Simulation summary

1. interstitial fluorine in the subsurface region of stepped Rh(211), least strongly bound atom of the F adlayer (5.6 nm⁻², 4 per cell), lowest-energy site at a depth of up to 2.15 Å, other adatoms remaining on the surface: rev-vdW-DF2 (remark: this method missed its lab check on pure metals; metastable, as a structure with a displaced host atom lies lower) energy relative to the adsorbed state F* 4.35 eV
2. hexagonal AlTi2N (P63/mmc), MAX phase, tensile loading along [2-1-10] under uniaxial-stress conditions: r2SCAN meta-GGA minimum eigenvalue of the acoustic tensor at 15% tensile strain 56.0 GPa, minimum eigenvalue of the acoustic tensor at 17.5% tensile strain 32.6 GPa
3. CH3CCH* → CH2CCH* + H* on Ir(100): RPBE//rev-vdW-DF2 activation energy from the adsorbed reactant 0.78 eV, transition-state energy referenced to the vapour-phase reactant -1.95 eV
4. ferroelectric orthorhombic hafnium dioxide, vacancy–H complex (Va_{Hf}–H_{i}), charge -1, C1 symmetry, local vibrational mode: the 3rd highest of 3, mainly a stretch of O-O: PBEsol at r2SCAN's lattice (remark: its lab check passed, but had no case like this) ω_harm 859 cm^-1
5. gaseous AlH(iBu), name: hydrido(isobutyl)aluminium: G0W0@ωB97X-D3(BJ)//ωB97X-D3(BJ) (remark: not checked against measurements) EB of occupied level 7 (numbered from the HOMO, degenerate levels grouped) 13.1 eV, EB of occupied level 8 (numbered from the HOMO, degenerate levels grouped) 13.5 eV, EB of occupied level 9 (numbered from the HOMO, degenerate levels grouped) 13.8 eV, EB of occupied level 10 (numbered from the HOMO, degenerate levels grouped) 15.0 eV, EB of occupied level 11 (numbered from the HOMO, degenerate levels grouped) 15.9 eV, EB of occupied level 12 (numbered from the HOMO, degenerate levels grouped) 18.6 eV
6. H/Ge(110), reaction SiH3CH3(g) + H* → SiH2CH3* + H2(g) (exchange with a surface group; the two bonds swap partners) at a surface Ge atom, A = 1.36 nm² per surface cell: transition-state theory on HSE06-D3(BJ)//r2SCAN+rVV10 (remark: not checked against measurements) lg(r/s⁻¹) per free surface site, gas → TS, 1 Torr, 300 °C -14.9, lg(r/s⁻¹) per free surface site, gas → TS, 1 Torr, 400 °C -12.3, lg(r/s⁻¹) per free surface site, gas → TS, 1 Torr, 500 °C -10.3, log10[k(300 °C)/s⁻¹], starting from the adsorbed state -7.1, log10[k(400 °C)/s⁻¹], starting from the adsorbed state -4.2, log10[k(500 °C)/s⁻¹], starting from the adsorbed state -2.1
7. amorphous GaZnO_x (Ga/Zn = 1/5), Zn atom (bonded to 4 O; 3.33 Å from the defect) at an O vacancy (charge +2; the missing O was bonded to 2 Ga and 1 Zn; nearest metals Ga at 1.9 Å, Zn at 2.2 Å, Zn at 3.3 Å, Zn at 3.5 Å and Zn at 3.5 Å): r2SCAN meta-GGA (remark: not checked against measurements; a learned potential made the glass; includes a lasting rearrangement of the glass; without the cell's charged background, about 0.2 eV higher per unit of positive charge; with the core hole its sign may differ) Zn 1s BE shift (initial state only) vs. mean Zn BE of the defect-free film -0.19 eV, change in the atom's initial-state Zn 1s binding energy on introducing the defect -0.02 eV
8. hydrogenated amorphous SiC with 42 atomic percent hydrogen (simulated as Si40C44H60), reaction Si-C + HCl → Si-Cl + H-C of one molecule with one Si-C bond, at one 1.9 Å bond picked for a low transition state, with the attacked Si bonded to 4 C, and the leaving C to 4 Si at angles of 84°, 104° and 136° to the bond, with the molecule beside it, before it reacts: r2SCAN+rVV10 (remark: the glass is a bond-switching model) partial charge of the attacked silicon from Bader analysis 2.78 e, net Bader charge on the departing C -2.71 e, AIM charge on the chlorine atom from the reactant molecule -0.45 e, Bader charge on the transferred H atom 0.35 e
9. cubic carbon (C) (Fd-3m), substitutional S (SC), charge +1, spin 1/2, about C3v symmetry, nucleus: C with 4 C at 1.53 to 1.54 Å, 3.82 Å from the atom with the most spin, mean of 3 alike: PBEsol on HSE06 geometries ¹³C Fermi contact term a 17.5 MHz, anisotropic ¹³C HFC A_aniso (A∥ = A_iso + 2A_aniso) 1.23 MHz, site spin magnetisation (Voronoi-cell integration) 0.011 electrons
10. tetragonal rutile tin(IV) oxide, Au-for-Sn substitution (AuSn), ground-state structure at each charge state q: DD-r2SCAN (remark: the spin is unsure; not checked against measurements) (0/-) acceptor level above the valence band 3.08 eV, pressure dependence of the (0/-1) level above EV, d(ET − EV)/dP 35 meV/GPa, pressure coefficient of EC − ε(0/-1) 18 meV/GPa
11. amorphous In-Zn oxide (In:Zn = 2:1), O atom (bonded to 3 In and 1 Zn; 3.38 Å from the defect) at interstitial H (charge +1; as a hydroxyl; nearest metals Zn at 2.5 Å, In at 2.6 Å, In at 2.7 Å, In at 3.1 Å and Zn at 3.1 Å): r2SCAN meta-GGA (remark: such values missed their lab check; a learned potential made the glass; includes a lasting rearrangement of the glass) ¹⁷O quadrupole coupling constant (C_Q) 2.76 MHz, ηQ 0.85
12. ordered Hf0.5Zr0.5O2 (P21), Pd-for-Zr substitution (PdZr), alloy with ordered site occupancies: r2SCAN with HSE06 band edges (remark: such peaks were too low in GaN) free-to-bound emission peak (radiative electron capture, initial q = -1) 1.74 eV